Computed values

triclinic Y3CuO6 [#2], (1-10) facet
functional: r2SCAN+U
E_surf: 0.96 J m-2

tetragonal Ta2WB2 [#127], (211) facet
functional: r2SCAN
E_surf: 3.59 J m-2

hexagonal LuAlO3 [#194], (10-10) facet
functional: r2SCAN
E_surf: 1.10 J m-2

cubic Ru2ZrGe [#225], (331) facet
functional: r2SCAN+rVV10
E_surf: 2.71 J m-2

trigonal Y2Hg9Ge4F24 [#147], (0001) facet
functional: r2SCAN+D4
remark: perhaps lowered by a distortion
E_surf: 0.25 J m-2

monoclinic BeAl2Ta2O9 [#9], (010) facet
functional: r2SCAN
E_surf: 1.71 J m-2

MgSnSbAs [I212121], (001) surface
functional: r2SCAN
remark: may be polar
E_surf: 0.75 J m-2

Cu2ZnSnSe2S2 [Fmm2], (001) surface
functional: r2SCAN
E_surf: 0.37 J m-2